DFT results

At the DFT (LDA) level, Br1 Cd1 I1 (space group P-4m2) (at the lattice parameters of HgBrI) (remark: doubtful: it relaxed to a cell whose proportions differ from the given one's by over 8%) shows a bulk modulus of 23 GPa. According to PET-OMAD-S (machine-learned potential), CuPt-ordered InGaAs2 (space group R3m) has a bulk modulus of 57 GPa. According to MACE-MPA-0 (machine-learned potential), Ag1 Al1 Au2 Li4 (space group R-3m) has a bulk modulus of 53 GPa. According to PET-MAD-S 1.6 (machine-learned potential), Pt1 Si1 Ti1 (space group Pnma) has a bulk modulus of 182 GPa. According to PET-OMat-S (machine-learned potential), Ba2 Hf1 Mn1 O6 (space group P4/mmm) (remark: not the ground state) has a bulk modulus of 137 GPa. When YAlO3 (GdFeO3-type perovskite, Pnma) is measured, the bulk modulus is 192 GPa (isothermal, from high-pressure compression). According to SevenNet-0 (machine-learned potential), YAlO3 (space group R-3) has a bulk modulus of 165 GPa. At the MACE-MPA-0 (machine-learned potential) level, AgPtCu2Al8 (space group C222) shows a bulk modulus of 114 GPa. At the MACE-MPA-0 (machine-learned potential) level, Ca4 O5 Zn1 (space group I4/mmm) shows a bulk modulus of 111 GPa. According to SevenNet-0 (machine-learned potential), Cl8 Hf3 Na2 (space group R-3m) has a bulk modulus of 40 GPa. In the lab, Fe (Im-3m) shows a bulk modulus of 170 GPa (α). According to SCAN, bcc Fe (space group Im-3m) has a bulk modulus of 177 GPa. At the MEAM (force field) level, Ni6 Pd1 (space group R-3) shows a bulk modulus of 188 GPa. According to Stillinger-Weber (force field), Cd1 Hg4 S4 Te1 (space group R3m) has a bulk modulus of 61 GPa.